- K3NaNi2O8 (space group P-3m1): r2SCAN+U magnetic moment 0.0 μB per atom
- SmRhSi$_3$ (space group I4mm): r²SCAN (remark: 4f moments left out) magnetic moment 0.0 μB per atom